crystal  space group  system  functional  result
příbramite (CuSbSe2)  Pnma  +3% biaxial strain in the (001) plane, other dimensions held  PBE  average electron effective mass 0.40 m0
AlOCl  Pmmn  -2% uniaxial strain along [100]  HSE06@PBE  calculated electronic band gap 7.33 eV
FeCo3  Pmmm  +1% uniaxial strain along [010]  PBEsol  magnetic moment per atom 1.80 μB per atom
HfSe2  -  sheet  r2SCAN  electron affinity χ 4.90 eV
ZrMoN2  Pmm2  -  r2SCAN  near-Fermi-level density of states (DOS, window half-width ≈ 0.2 eV) 0.090 states/eV per atom
GeSnSSe  R3m  +1% biaxial strain in the (0001) plane  LDA  average volume per atom 22.5 A^3/atom
monoclinic Ti2NbVN4  C2/m  +2.4% biaxial strain in the (001) plane  PBEsol  average volume per atom 9.7 A^3/atom
HfSeO  -  sheet, +0.5% biaxial strain in its plane  PBE  calculated electronic band gap 1.27 eV